Computed values

Task: estimate the optB88-vdW//rev-vdW-DF2 result for Al(CH3)3I on the (111) surface of molybdenum (remark: the same calculation in rev-vdW-DF2 missed its lab check).
Answer: ΔEf [Al(s), CH4(g), HI(g), H2(g) reference] -1.84 eV

Task: estimate the optB88-vdW//rev-vdW-DF2 result for CHCHNH2* on Al/Ni-terminated NiAl(110) (remark: the same calculation in rev-vdW-DF2 missed its lab check).
Answer: formation energy referenced to gas-phase CH4, NH3 and H2 2.28 eV

Q: What does RPBE//rev-vdW-DF2 give for Zn(acac) adsorbed on Cu(111) (acac: acetylacetonate) (remark: the same calculation in rev-vdW-DF2 missed its lab check)?
A: The ΔEf [Zn(s), CH4(g), H2O(g), H2(g) reference] is 5.75 eV.

Task: estimate the rev-vdW-DF2 result for NCCN on the (211) surface of rhodium (remark: this method missed its lab check).
Answer: formation energy referenced to gas-phase NH3, CH4 and H2 4.22 eV

Q: What does RPBE//rev-vdW-DF2 give for CCHC(O)CHC on the (0001) surface of ruthenium (remark: the same calculation in rev-vdW-DF2 missed its lab check)?
A: The formation energy referenced to gas-phase CH4, H2O and H2 is 6.89 eV.

Task: estimate the HSE result for one added water molecule (whole or as two hydroxyls) in amorphous InGaZnO4 (cooled at 270 K/ps) (at a site beside a void where it rests at charge 0 as two hydroxyls, with O bonded to Ga at 1.85 Å, In at 2.09 Å, and O bonded to Zn at 1.96 Å, Zn at 2.01 Å, Zn at 2.15 Å, Fermi level at the conduction band minimum, against water vapour) (remark: a learned potential made the glass; not checked against measurements, and a related check on crystals missed; without dispersion; one site in one model).
Answer: formation energy of the defect in the 0 charge state -1.84 eV

Q: What does rev-vdW-DF2 give for adsorbed SiHCl2 on tetragonal MoSi2(112) (Si termination, 19.4 Mo/nm² preadsorbed) (lateral cell area: 1.24 nm²) (remark: this method missed its lab check on clean surfaces; a pose with a barely broken bond is lower; an adsorbed state may be short-lived)?
A: The formation energy referenced to gas-phase HCl, SiH4 and H2 is -4.29 eV.

Task: estimate the HISS result for a substitutional nitrogen impurity (N_O) in an amorphous oxide of In and Ga in the atomic ratio 3:1 (EF = EC, relative to ½N2 and ½O2, O site with In neighbors at 2.15, 2.16, 2.17 and 2.21 Å in the pristine host) (remark: a learned potential made the glass; not checked against measurements, and a related check on crystals missed; one site in one model).
Answer: formation energy of the defect in the -1 charge state 3.61 eV

Task: estimate the optB88-vdW//rev-vdW-DF2 result for atomic B adsorbed on Ir(211) (remark: the same calculation in rev-vdW-DF2 missed its lab check).
Answer: formation energy (reference species: BH3(g), H2(g)) -1.98 eV